First-principles data

Task: estimate the HSE06 on r2SCAN geometries result for a Zn atom (bonded to 4 O at 1.94 to 1.98 Å) in a-InGaZnO (In:Ga:Zn = 5:1:3) (quenched structure 4, no defects) (remark: such values missed their lab check; a learned potential made the glass).
Answer: QCC C_Q for Zn-67 17.0 MHz

Task: estimate the HSE06 on r2SCAN geometries result for a Zn atom (bonded to 5 O; 3.58 Å from the defect) at an O vacancy (charge 0; the missing O was bonded to 3 In and 2 Zn; nearest metals In at 1.5 Å, Zn at 2.2 Å, Zn at 2.3 Å, In at 2.6 Å and In at 2.6 Å) in indium zinc oxide (amorphous, 1 In per 5 Zn) (remark: such values missed their lab check; a learned potential made the glass).
Answer: QCC C_Q for Zn-67 15.5 MHz

Q: What does HSE06 on r2SCAN geometries give for a Zn atom (bonded to 4 O; 1.94 Å from the defect) at an O vacancy (charge +2; the missing O was bonded to 2 In and 2 Zn; nearest metals Zn at 1.9 Å, Zn at 2.3 Å, In at 2.3 Å, In at 3.0 Å and Zn at 3.3 Å) in InGaZnO4 in a low-density amorphous state at 4.75 g/cm³ (remark: such values missed their lab check; a learned potential made the glass; the structure isn't a minimum in HSE06; includes a lasting rearrangement of the glass)?
A: The QCC C_Q for Zn-67 is 23.0 MHz.

Task: estimate the LAK on r2SCAN geometries result for a Zn atom (bonded to 4 O at 1.90 to 2.13 Å) in a-InGaZnO (In:Ga:Zn = 1:1:2) (quenched structure 5, no defects) (remark: such values missed their lab check; a learned potential made the glass; the sign means little, as η is near 1).
Answer: QCC C_Q for Zn-67 27.3 MHz